Simulation summary

Nb2MoCN2 in P-6m2; SCAN; mean density of states in a window of roughly ±0.4 eV centred on EF 0.280 states/eV per atom
ZrMo2 in I4_1/amd, Nb_Zr defect, under -0.8% of biaxial strain in the (001) plane, 1 in 8; rev-vdW-DF2; mean density of states in a window of roughly ±0.4 eV centred on EF 0.645 states/eV per atom